| Compound | Space group | System | Functional | Remark | Result |
|---|---|---|---|---|---|
| 3C-SiC | F-43m | B on C's site, charge -1, no free-carrier scattering, 1e20 defects/cm³ | HSE06 (partly with r2SCAN force constants) + T-matrix and Boltzmann transport | the same calculation in r2SCAN missed its lab check on dopants that give free carriers; the defect's scattering is probably a little low; the change in the bonds probably reaches beyond the atoms calculated | mean phonon-defect scattering rate from the force-constant change alone (2 THz) 0.013 ns⁻¹; mean phonon-defect scattering rate from the force-constant change alone (3 THz) 0.068 ns⁻¹; mean phonon-defect scattering rate from the force-constant change alone (4 THz) 0.23 ns⁻¹; mean phonon-defect scattering rate from the force-constant change alone (6 THz) 1.6 ns⁻¹; mean phonon-defect scattering rate from the force-constant change alone (8 THz) 10 ns⁻¹; mean phonon-defect scattering rate from the force-constant change alone (12 THz) 20 ns⁻¹ |
| monoclinic gallium oxide | - | Sn_Ga center, octahedral Ga site, charge +1, no free-carrier scattering, 1e20 defects/cm³ | r2SCAN + T-matrix and Boltzmann transport | this method missed its lab check on dopants that give free carriers; the defect's scattering is probably a little low | mean phonon-defect scattering rate from the force-constant change alone (1.5 THz) 0.25 ns⁻¹; mean phonon-defect scattering rate from the force-constant change alone (2 THz) 1.2 ns⁻¹; mean phonon-defect scattering rate from the force-constant change alone (3 THz) 4.2 ns⁻¹; mean phonon-defect scattering rate from the force-constant change alone (4 THz) 19 ns⁻¹; mean phonon-defect scattering rate from the force-constant change alone (6 THz) 23 ns⁻¹ |
| wurtzite ZnO | P63mc | Ge on Zn's site, charge +2, no free-carrier scattering, 1e20 defects/cm³ | PBEsol (partly with r2SCAN force constants) + T-matrix and Boltzmann transport | the same calculation in r2SCAN missed its lab check on dopants that give free carriers; the defect's scattering is probably a little low; the longest shear waves are probably too slow | mean phonon-defect scattering rate from the force-constant change alone (0.5 THz) 0.015 ns⁻¹; mean phonon-defect scattering rate from the force-constant change alone (1 THz) 0.26 ns⁻¹ |
| diamond cubic silicon | - | Zr_Si center, neutral, Zr relaxed off the site, 1e20 defects/cm³ | r2SCAN + T-matrix and Boltzmann transport | this method missed its lab check | mean phonon-defect scattering rate from the force-constant change alone (1 THz) 0.22 ns⁻¹; mean phonon-defect scattering rate from the force-constant change alone (1.5 THz) 1.2 ns⁻¹; mean phonon-defect scattering rate from the force-constant change alone (2 THz) 4.4 ns⁻¹; mean phonon-defect scattering rate from the force-constant change alone (3 THz) 58 ns⁻¹; mean phonon-defect scattering rate from the force-constant change alone (4 THz) 180 ns⁻¹; mean phonon-defect scattering rate from the force-constant change alone (6 THz) 120 ns⁻¹ |
| C | Fd-3m | F on C's site, charge -1, 2 unpaired electrons, no free-carrier scattering, 1e20 defects/cm³ | PBEsol (partly with r2SCAN force constants) + T-matrix and Boltzmann transport | the same calculation in r2SCAN missed its lab check on dopants that give free carriers; leaves out scattering by the defect's spin or reorientation; from a small supercell, whose images affect the defect strongly | mean phonon-defect scattering rate from the force-constant change alone (4 THz) 0.60 ns⁻¹; mean phonon-defect scattering rate from the force-constant change alone (6 THz) 4.1 ns⁻¹; mean phonon-defect scattering rate from the force-constant change alone (8 THz) 54 ns⁻¹; mean phonon-defect scattering rate from the force-constant change alone (12 THz) 130 ns⁻¹; mean phonon-defect scattering rate from the force-constant change alone (16 THz) 140 ns⁻¹; mean phonon-defect scattering rate from the force-constant change alone (24 THz) 120 ns⁻¹ |
| wurtzite AlN | - | Bi on Al's site, charge +2, no free-carrier scattering, 1e20 defects/cm³ | r2SCAN + T-matrix and Boltzmann transport | this method missed its lab check on dopants that give free carriers; the defect's scattering is probably a little low | mean phonon-defect scattering rate from the force-constant change alone (2 THz) 0.22 ns⁻¹; mean phonon-defect scattering rate from the force-constant change alone (3 THz) 1.4 ns⁻¹; mean phonon-defect scattering rate from the force-constant change alone (4 THz) 5.2 ns⁻¹; mean phonon-defect scattering rate from the force-constant change alone (6 THz) 64 ns⁻¹; mean phonon-defect scattering rate from the force-constant change alone (8 THz) 98 ns⁻¹; mean phonon-defect scattering rate from the force-constant change alone (12 THz) 48 ns⁻¹ |
| α-Al2O3 | R-3c | Ce on Al's site, charge +1, no free-carrier scattering, 1e20 defects/cm³ | HSE06 (partly with r2SCAN force constants) + T-matrix and Boltzmann transport | the same calculation in r2SCAN missed its lab check on dopants that give free carriers; the defect's scattering is probably a little low | mean phonon-defect scattering rate from the force-constant change alone (2 THz) 0.94 ns⁻¹; mean phonon-defect scattering rate from the force-constant change alone (3 THz) 5.6 ns⁻¹; mean phonon-defect scattering rate from the force-constant change alone (4 THz) 26 ns⁻¹; mean phonon-defect scattering rate from the force-constant change alone (6 THz) 180 ns⁻¹; mean phonon-defect scattering rate from the force-constant change alone (8 THz) 170 ns⁻¹; mean phonon-defect scattering rate from the force-constant change alone (12 THz) 180 ns⁻¹ |
| cubic indium phosphide | F4̄3m | Ge_In center, charge +1, no free-carrier scattering, 1e20 defects/cm³ | HSE06 (partly with r2SCAN force constants) + T-matrix and Boltzmann transport | the same calculation in r2SCAN missed its lab check on dopants that give free carriers; the defect's scattering is probably a little low | mean phonon-defect scattering rate from the force-constant change alone (0.5 THz) 0.0080 ns⁻¹; mean phonon-defect scattering rate from the force-constant change alone (1 THz) 0.17 ns⁻¹; mean phonon-defect scattering rate from the force-constant change alone (1.5 THz) 2.4 ns⁻¹; mean phonon-defect scattering rate from the force-constant change alone (2 THz) 18 ns⁻¹; mean phonon-defect scattering rate from the force-constant change alone (3 THz) 52 ns⁻¹ |